Simulation summary

Compound, System, Method, Remark, Result
reaction Ti(HN(CH3)2)(N(CH3)2)Cp(NH)* → Ti(N(CH3)2)Cp(NH)* + HN(CH3)2* on N/Ti-terminated TiN(100), -, harmonic transition-state theory on optB88-vdW//rev-vdW-DF2, the same calculation in rev-vdW-DF2 missed its lab check on barriers, "log10(k_1/s⁻¹), forward step, T = 200 °C 10.6; log10(k_1/s⁻¹), forward step, T = 300 °C 11.2; log10(k_1/s⁻¹), forward step, T = 400 °C 11.5; log10 of the backward rate constant in site⁻¹ s⁻¹ at 300 °C and unit coverages -0.6"
a Ga vacancy near the interface of SiO2 on the polar faces of GaN, "6.0 Å into the GaN from interface 1, the Ga face, (0001), of GaN against SiO2, at a site bonded to 4 N, Fermi level at the VBM of GaN, against α-Ga", HSE06, one site in one model; a hybrid's energy for a metal is a doubtful reference; not checked against measurements, E^f (q = 0) 7.81 eV; E^f (q = -1) 9.21 eV
bilayer of SnSSe (Se-Sn-S from the bottom) on SnSSe (S-Sn-Se from the bottom) in AbC BcA stacking, "stacking listed bottom to top, anions in uppercase", r2SCAN+rVV10, not checked against measurements, valence band maximum at 0.08 of the way from Γ to M relative to the upper vacuum level -6.633 eV; contribution of layer 1 from the bottom to the valence band maximum 50 %; contribution of layer 2 from the bottom to the valence band maximum 50 %; energy of the conduction band bottom at M with the top-side vacuum level set to zero -5.588 eV; fraction of the CBM probability density in layer 1 from the bottom 50 %; fraction of the CBM probability density in layer 2 from the bottom 50 %
Al(C2H5)2(acac) adsorbed on Al-terminated Ni2Al3(10-11), acac: acetylacetonate, detailed balance with unit sticking on optB88-vdW//rev-vdW-DF2, the same calculation in rev-vdW-DF2 missed its lab check on binding energies, log10(k_d/s⁻¹) for desorption at 200 °C -10.6; log10(k_d/s⁻¹) for desorption at 300 °C -5.3; log10(k_d/s⁻¹) for desorption at 400 °C -1.5